Calculated properties

Formula, Space group, System, Functional, Remark, Result
MoW4Nb3, P4/mmm, "neutral V_Nb (site 2 of 2), 32-atom cell", DFT (r2SCAN), -, average DOS within approximately ±0.4 eV of the Fermi level 0.610 states/eV per atom
In3Ni3Mg2, P63/mcm, "Si_In, 1 in 12", BLYP, -, average DOS within approximately ±0.4 eV of the Fermi level 0.383 states/eV per atom
Al6RhGe2, P31m, "neutral V_Al (11-fold site), 54-atom cell", OFR2, -, average DOS within approximately ±0.4 eV of the Fermi level 0.232 states/eV per atom
CuIrBa, C2/m, "Ca_Ba, 1 in 12", r2SCAN+SOC, -, average DOS within approximately ±0.4 eV of the Fermi level 0.453 states/eV per atom
Ir4Fe, C2/m, "Zn_Fe, 1 in 6", optPBE-vdW, -, average DOS within approximately ±0.4 eV of the Fermi level 0.958 states/eV per atom; spin polarisation in the vicinity of the Fermi level 0.64 %; net spin magnetic moment per cell 2.773 μB; largest local magnetic moment (spin contribution) 2.524 μB
Co2NiPd11Sb2, I4/mmm, -, DFT-PBEsol, -, average DOS within approximately ±0.4 eV of the Fermi level 1.083 states/eV per atom; spin polarisation in the vicinity of the Fermi level -51.78 %; largest local magnetic moment (spin contribution) 2.093 μB; ΔE_mix vs. P4/mmm CoNi6Sb and P4/mmm CoPd6Sb 1.191 meV/atom
Mo9NiSi6, C2, "neutral Si-on-Mo antisite (15-fold site), 32-atom cell", r2SCAN+SOC, -, average DOS within approximately ±0.4 eV of the Fermi level 0.576 states/eV per atom
IrPt3Sc2Ge4, C222, "Sn_Ge (site 1 of 3), 1 in 12", DFT-PBEsol, -, average DOS within approximately ±0.4 eV of the Fermi level 0.448 states/eV per atom
Sn2ZnFeO6, R3, "Ga_Fe, 1 in 4", hybrid DFT (HSE06), -, average DOS within approximately ±0.4 eV of the Fermi level 0.034 states/eV per atom; spin polarisation in the vicinity of the Fermi level -4.95 %; net spin magnetic moment per cell 11.98 μB; largest local magnetic moment (spin contribution) 3.550 μB
V2Sc2GeSi, P4mm, -, r2SCAN+D3(BJ)-ATM, -, average DOS within approximately ±0.4 eV of the Fermi level 0.616 states/eV per atom; spin polarisation in the vicinity of the Fermi level 11.78 %; largest local magnetic moment (spin contribution) 0.262 μB
Rh3Mg2Si, Cmmm, "neutral Si_Mg (next to 2 Mg, 8 Rh and 4 Si), 36-atom cell", r2SCAN+SOC, -, average DOS within approximately ±0.4 eV of the Fermi level 0.199 states/eV per atom
GaTl8, C2/m, -, SOGGA, -, average DOS within approximately ±0.4 eV of the Fermi level 0.440 states/eV per atom
GaCuZrGe, P4/nmm, "Li_Cu, 1 in 8", DFT (r2SCAN), -, average DOS within approximately ±0.4 eV of the Fermi level 0.462 states/eV per atom
Nb2TiN3, P-6m2, -, hybrid DFT (HSE06), -, average DOS within approximately ±0.4 eV of the Fermi level 0.254 states/eV per atom
TaSn3S7Se, P3m1, -, r2SCAN+D3(BJ)-ATM, -, average DOS within approximately ±0.4 eV of the Fermi level 0.190 states/eV per atom
BaNiRuGe2, I-4m2, "neutral Ru-on-Ni antisite, 25-atom cell", optPBE-vdW, -, average DOS within approximately ±0.4 eV of the Fermi level 0.427 states/eV per atom
CoMg4, I4/m, -, DFT (r2SCAN), -, average DOS within approximately ±0.4 eV of the Fermi level 0.436 states/eV per atom
ReMoS3Se, Cm, "neutral Mo_Re (next to 6 S), 24-atom cell", r2SCAN+D3(BJ), "doubtful: the average over energy may be far from the value at the Fermi level itself, and can even change the other way", average DOS within approximately ±0.4 eV of the Fermi level 0.414 states/eV per atom
Z-phase CrNbN, -, "Al_Cr, 1 in 8", hybrid DFT (HSE06), -, average DOS within approximately ±0.4 eV of the Fermi level 0.265 states/eV per atom
GaInCu6, P-6m2, "neutral In_Cu (site 2 of 2), 24-atom cell", r2SCAN-L, -, average DOS within approximately ±0.4 eV of the Fermi level 0.298 states/eV per atom
YLa2Mg, C2/m, "neutral V_Y, 32-atom cell", DFT-PBEsol, -, average DOS within approximately ±0.4 eV of the Fermi level 1.259 states/eV per atom
D019 Co3W, -, "Sn_Co, 1 in 18", optPBE-vdW, -, average DOS within approximately ±0.4 eV of the Fermi level 0.945 states/eV per atom; net spin magnetic moment per cell 0.035 μB; largest local magnetic moment (spin contribution) 0.007 μB
MoW3V3, P-1, "Ti_Mo, 1 in 4", DFT-PBEsol, -, average DOS within approximately ±0.4 eV of the Fermi level 0.861 states/eV per atom
Al2ZnBa2, C2/m, "Au_Zn, 1 in 7", DFT (r2SCAN), -, average DOS within approximately ±0.4 eV of the Fermi level 0.722 states/eV per atom